DFT results

When the reaction O-[C3H9Si]* + Zr(NMe2)4 → O-Zr(NMe2)3* + [C3H9Si]NMe2 (Zr(NMe2)4 = tetrakis(dimethylamido)zirconium) at a full inhibitor layer of (dimethylamino)trimethylsilane (bound by SiMe3(NMe2) + H* → SiC3H9* + C2H7N; 2.8 per nm²), less one molecule per cell, on non-crystalline SiO2 with 4.1 surface OH groups per square nanometer (1.45 nm² surface unit cell, gas-phase pressure of 10 Pa) is calculated with transition-state theory on ωB97M-V//r2SCAN+rVV10 (remark: not checked against measurements; one patch of a glass that a learned potential made; the slab has a lower form; with estimated vibrations), the log10 of the net rate per site in s⁻¹, ignoring competing reactions (150 °C) is -21.6, the log10 of the net rate per site in s⁻¹, ignoring competing reactions (250 °C) is -18.5 and the log10 of the net rate per site in s⁻¹, ignoring competing reactions (350 °C) is -16.3.

We ran transition-state theory on rev-vdW-DF2//r2SCAN+rVV10 on the reaction N-H* + Ru(EtCp)2 → N-Ru(EtCp)* + EtCpH (Ru(EtCp)2 = bis(ethylcyclopentadienyl)ruthenium) at a full inhibitor layer of benzotriazole (bound by benzotriazole + NH2* → C6H4N3* + NH3; 3.4 per nm²), less one molecule per cell, on amorphous Si3N4 surface with 4.3 NH2 nm⁻² and 4.3 NH nm⁻² (1.16 nm² surface unit cell, gas-phase pressure of 10 Pa) (remark: not checked against measurements; its edge-sharing tetrahedra may be unusually reactive; one patch of a glass that a learned potential made; the slab has a lower form; with estimated vibrations) and found that its log10 of the net rate per site in s⁻¹, ignoring competing reactions (150 °C) is -24.6, its log10 of the net rate per site in s⁻¹, ignoring competing reactions (250 °C) is -20.2 and its log10 of the net rate per site in s⁻¹, ignoring competing reactions (350 °C) is -17.1.

When the reaction Ru(chd)(CO)3 → C9H7O3Ru* + H* (by C-H scission; Ru(chd)(CO)3 = tricarbonyl(1,3-cyclohexadiene)ruthenium) at a full inhibitor layer of acetylacetone (enol) (bound by Hacac → C5H7O2* + ½ H2; 2.5 per nm²) on clean (0001) surface of ruthenium (1.57 nm² surface unit cell, gas-phase pressure of 10 Pa) is calculated with transition-state theory on optB88-vdW//r2SCAN+rVV10 (remark: not checked against measurements; assumes that the H is carried off; the inhibitors move aside, over an unknown barrier; with estimated vibrations), the log10 of the net rate per site in s⁻¹, ignoring competing reactions (150 °C) is -8.7, the log10 of the net rate per site in s⁻¹, ignoring competing reactions (250 °C) is -7.8 and the log10 of the net rate per site in s⁻¹, ignoring competing reactions (350 °C) is -7.2.